Calculated properties

monoclinic SiWO₅ (Pm)
functional: PBEsol
remark: doubtful
electron effective mass: 2.34 m_e

tetragonal lanthanum bismuth aluminum oxide LaBiAl₂O₆ (I4̄2m)
functional: PBEsol+D3
calculated band gap: 2.51 eV

rhombohedral titanium molybdenum boride TiMo₂B₆ (R3̄m)
functional: PBEsol
formation energy: -0.63 eV/atom

orthorhombic strontium palladium oxide Sr₂PdO₃ (Immm)
functional: PBE
lowest optical phonon at the zone centre (negative if imaginary): -141.4 cm⁻¹